First-principles data

Ti3Sn (space group Cmcm), -4.5% biaxial strain in the (001) plane / r2SCAN+D3(BJ) / D(E) averaged from about 0.2 eV below to about 0.2 eV above EF 0.802 states/eV per atom / energy relative to the unstrained structure 66.31 meV per atom / mean in-plane stress (negative in compression) -14.81 GPa
C5H8NO3PSe (space group P21/c) / PBEsol+D3 (remark: doubtful) / hole conductivity effective mass (directional harmonic mean) 5.545 mₑ
ordered In₀.₅Ga₀.₅S₀.₅Se₀.₅, isolated sheet, biaxial strain ε∥ = -0.75% / PBEsol / IP 5.48 eV
PtPdV6Si4 (space group Pm), on the lattice of PtPdNi6Si4 / r²SCAN / D(E) averaged from about 0.4 eV below to about 0.4 eV above EF 0.568 states/eV per atom